Calculated properties

r2SCAN+rVV10 predicts that RbLiMgSe2 [C2/m] has an energy offset between the first and second valence bands of 0.00 eV.

r²SCAN predicts that RhPdPtSn [Pmmm] has an unscreened free-carrier plasma energy ħω_p of 3.94 eV, a lowest principal unscreened plasma frequency of 3.72 eV, a lowest plasmon frequency of 21.93 eV, a plasmonic figure of merit −ε′/ε″ at 633 nm of 0.11, a total solar absorptance of an opaque surface of 38 % and a visible light transmittance of a 10 nm film of 17 %.